NiSbO2 in C2221, (110) surface, 8.8 Å film; HSE06 hybrid DFT; total magnetic moment per atom 0.25 Bohr magnetons per atom
hexagonal Ni5 Sc1 in No. 191; DFT (PBEsol); DOS within ~0.4 eV of E$_{F}$ 1.162 states/eV per atom; spin polarisation of the electronic states near the Fermi level -21.13 %; highest spin magnetic moment among all atomic sites 0.310 μ_B
trigonal Hf1 P2 Pd2 in No. 164, neutral palladium monovacancy ($\mathrm{V_{Pd}}$), simulation box of 30 atoms; r2SCAN meta-GGA; DOS within ~0.4 eV of E$_{F}$ 0.540 states/eV per atom
tetragonal Hf1 P3 Y2(110) surface in No. 139, 13.6 Å thick layer; r2SCAN meta-GGA; calculated band gap 0.00 eV
monoclinic Ag2 Al2 Se3 Te1 in No. 5, cobalt at the aluminum position ($\mathrm{Co_{Al}}$), 12.5% Co substitution; DFT (PBEsol) (remark: doubtful: the moment doesn't fit the electron count, so bands are partly filled on this k-mesh); total spin moment m$_{s}$ of the cell 2.66 μ_B; highest spin magnetic moment among all atomic sites 1.845 μ_B
orthorhombic Hg1 Mg3 Se4 in No. 31, cadmium at the mercury position ($\mathrm{Cd_{Hg}}$), 1 in every 4 substituted; HSE06 hybrid DFT; calculated largest eigenvalue gap in the neighborhood of the Fermi level 2.633 eV; calculated E$_{LUMO}$ − E$_{HOMO}$ 2.633 eV
monoclinic Ag7 Au2 Ga2(010) surface in No. 12, 12.0 Å thick layer; BEEF-vdW (remark: doubtful: it includes the strain energy of another functional's geometry); surface formation energy 0.92 J/m^2
orthorhombic Ge2 Pt5 Si3 Ti5 in No. 44; DFT (PBEsol); G$_{Hill}$ 69.86 GPa; Hill-averaged Young's modulus 184.9 GPa; VRH Poisson's ratio 0.323
Ge in P43212, (100) surface, 11.9 Å film, hydrogen-capped; optB88-vdW (remark: doubtful: it includes the strain energy of another functional's geometry); γ (relative to bulk and molecular H$_{2}$) 0.451 J/m^2
Sc2NiPtSe7 in Imma; HSE06 hybrid DFT; calculated band gap 0.00 eV
tetragonal Al1 Cu2 Pt4 Ru1 in No. 123, neutral ruthenium-on-platinum antisite ($\mathrm{Ru_{Pt}}$), supercell size: 32 atoms, reference: pure elements; r2SCAN meta-GGA; defect formation enthalpy ΔH$_{f}$ 0.52 eV
tetragonal Sn1 V1 W1(101) surface in No. 139, 6.2 Å thick layer; DFT (PBEsol); workfunction 3.90 eV